First-principles data

Hf2CuAl3 (0 1 0) surface in Cm, film 6.4 angstroms in thickness by GGA-PBEsol → mean density of states in a window of roughly ±0.2 eV centred on EF 0.712 states/eV per atom
MgPb (11-20) surface in R-3m, film 3.6 angstroms in thickness by GGA-PBE → mean density of states in a window of roughly ±0.2 eV centred on EF 0.656 states/eV per atom
calcium copper oxychloride in I4/mmm by GGA-PBE → mean density of states in a window of roughly ±0.2 eV centred on EF 0.135 states/eV per atom
Nb2RhGa in Pmmm, (110) surface, 11.6 Å film by GGA-PBE → mean density of states in a window of roughly ±0.2 eV centred on EF 0.718 states/eV per atom
orthorhombic ruthenium diboride (1 0 0) surface, film 5.7 angstroms in thickness by GGA-PBEsol → mean density of states in a window of roughly ±0.2 eV centred on EF 0.363 states/eV per atom
elemental silver, (111) film, ≈12 Å thick, Ag → Cu substitution at the outermost Ag sites by PW91 → mean density of states in a window of roughly ±0.2 eV centred on EF 0.307 states/eV per atom
FeCoNi2B2 (1 1 0) surface in Fmm2, film 3.6 angstroms in thickness by GGA-PBEsol → mean density of states in a window of roughly ±0.2 eV centred on EF 0.843 states/eV per atom, spin polarisation of the electronic states near the Fermi level -44.54 %, maximum atom-resolved spin moment 2.471 μ_B
Cu3Al2, (001) film, ~10 Å thick ({103} of the parent tetragonal lattice) by GGA-PBE → mean density of states in a window of roughly ±0.2 eV centred on EF 0.310 states/eV per atom
CaPd2P2 (1 0 0) surface in I4/mmm, film 4.1 angstroms in thickness by GGA-PBEsol (remark: doubtful) → mean density of states in a window of roughly ±0.2 eV centred on EF 0.205 states/eV per atom
hcp Tc in P63/mmc, (10-10) surface, 14.1 Å film by GGA-PBEsol (remark: doubtful) → mean density of states in a window of roughly ±0.2 eV centred on EF 1.046 states/eV per atom
Al3Co in Pm-3m by PW91 → mean density of states in a window of roughly ±0.2 eV centred on EF 0.356 states/eV per atom, mean magnitude of the group velocity on the Fermi surface 5.627 10⁵ m/s
Ti2NbAl3 in P-3m1 by GGA-PBEsol → mean density of states in a window of roughly ±0.2 eV centred on EF 0.647 states/eV per atom, arithmetic mean of the Voigt and Reuss shear moduli 54.78 GPa, E_VRH 143.1 GPa, elastic constant C11 211.2 GPa, elastic constant C12 121.0 GPa, elastic constant C13 38.55 GPa